Formula, Space group, Case, Functional, Remark, Result
Ti2ZrNbSi4, Pmmm, -, PBE, -, density of states within about 0.2 eV of the Fermi level 0.539 states/eV per atom
ordered Ge0.5Sn0.5O, P4mm, -, r²SCAN+rVV10, -, electron effective mass 0.26 m_e
Pt7Ge2Si2, P3m1, -, SevenNet-l3i5 (machine-learned potential), -, formation energy -0.4 eV/atom
SnZrO4, C2, +1.5% biaxial strain in the (001) plane, MACE-MPA-0+D3(BJ) (machine-learned potential), -, "energy relative to the unstrained cell 0.760 meV/atom; mean in-plane stress, positive in tension 0.355 GPa"
AuLi2Sb, F-43m, +0.8% uniaxial strain along [111], PBEsol, -, "density of states within about 0.2 eV of the Fermi level 0.082 states/eV per atom; energy relative to the unstrained cell 0.347 meV/atom; uniaxial stress, positive in tension 0.933 GPa"
BaSiCS, -, sheet, rev-vdW-DF2, doubtful, work function 5.4 eV
MnZr3Ba4O12, P4/mmm, -, PBE+U, -, formation energy -3.4 eV/atom
ScCu2, I4/mmm, -, r²SCAN, -, density of states within about 0.2 eV of the Fermi level 0.363 states/eV per atom; mean Fermi velocity 5.305 10⁵ m/s